Cu6 Ge2 Pd1 (No. 71); DFT-r2SCAN; energy of formation: 0.02 eV per atom